Simulation summary

Task: estimate the revTPSS result for As1 In3 Sb2(010) in Imm2, no. 44 (film thickness 13.5 Å) (remark: doubtful: it includes the strain energy of another functional's geometry).
Answer: γ_surf 0.37 J m-2